Computed values

According to PBEsol on r2SCAN+rVV10 geometries, a freestanding HfO2 membrane with (111) faces and 8 cation layers, derived from the polar oIII polymorph (Pca2_1) (polar axis along c, clean surfaces) (remark: not checked against measurements) has a polymorph energy of the bulk from which the slab was cut, measured from the monoclinic (P21/c) bulk of 60.0 meV per cation and a vacuum level offset ΔE_vac (positive polar face minus negative polar face) of -3.34 eV.
According to one-shot HSE06 on r2SCAN+rVV10 orbitals and geometries, a free-standing (011) film of 8 cation layers cut from polar orthorhombic (Pca21) ZrO2 (polar axis c, with 2 H2O taken up on each face per 38 Å² cell) (remark: not checked against measurements) has a polymorph energy of the bulk from which the slab was cut, measured from the monoclinic (P21/c) bulk of 62.4 meV per cation.
At the HSE06 on r2SCAN+rVV10 geometries level, a freestanding Hf0.5Zr0.5O2 membrane with (001) faces and 2 cation layers, derived from the polar oIII polymorph (Pca2_1) (clean slab, c as the polar axis, Hf layers alternating with Zr layers, sides named by the initial, as-cut polarization) (remark: not checked against measurements) shows a polymorph energy of the bulk from which the slab was cut, measured from the monoclinic (P21/c) bulk of 67.1 meV per cation.